DFT results

* Cu3CaYS4 [P-43m]: PBEsol V/N 21.6 A^3/atom
* ordered Ba₀.₅Ca₀.₅S [P6₃/mmc, No. 194]: r2SCAN+rVV10+SOC V/N 27.1 A^3/atom